Simulation summary

According to DFT (PBEsol), Al5InAs4Sb2 (space group No. 156) has a cell volume per atom of 25.7 Å³ per atom.
At the r²SCAN+rVV10 level, Al3Co2W3 (space group No. 189) shows a cell volume per atom of 14.2 Å³ per atom.
According to PET-OMat-S (machine-learned potential), AlGa2YN4 (space group No. 12) has a cell volume per atom of 11.1 Å³ per atom.
According to MACE-MPA-0 (machine-learned potential), SrAu2Ga2 (space group P4/nmm) has a cell volume per atom of 22.3 Å³ per atom.